DFT results

With DFT-r2SCAN, we obtain for Gd2Si2O7 (gadolinium disilicate) [P-1, No. 2] a formation energy of -3.44 eV atom⁻¹.

Calculations on the (101) facet of Zr2Si (dizirconium silicide) [I4/mcm, No. 140] with DFT-r2SCAN yield a work function Φ of 3.26 eV.

Calculations on CoSb2Zr6 [P-62m, No. 189] with DFT-r2SCAN yield a crystal density of 7.38 g cm⁻³, a formation energy with respect to competing phases of -34 meV per atom, an energy of cohesion of 5.49 eV atom⁻¹ and a density of states at the Fermi energy of 0.66 per eV per atom.

Calculations on NiPd2Sn4 [C2/m, No. 12] with anisotropic Eliashberg theory in r2SCAN yield a Tc within anisotropic Migdal-Eliashberg theory at the r2SCAN level of 0.0 K.

Calculations on CdAs2 (cadmium diarsenide) [I4_122, No. 98] (carriers: holes, per-atom: 0.05) with DFT-r2SCAN yield a r2SCAN-calculated critical temperature for superconductivity at a hole doping level of 0.05 per atom of 0.0 K, a superconducting critical temperature T_c at a hole doping of 0.05 per atom (anisotropic theory, r2SCAN) of 0.0 K, a λ (r2SCAN, 0.05 holes/atom) of 0.29 and a r2SCAN ω_ln for hole doping of 0.05 per atom of 10.3 meV.

Calculations on the (130) facet of In2STe2 [Imm2, No. 44] with r2SCAN+rVV10 yield a surface energy γ of 0.41 J m-2.

With DFT-r2SCAN, we obtain for the (11-21) facet of Ga3Mn5 [P6_3/mcm, No. 193] a work function Φ of 3.99 eV.

With r2SCAN+rVV10, we obtain for beta-Zn3(PO4)2 [P21/c] a magnetization M of 0.00 Bohr magnetons per atom.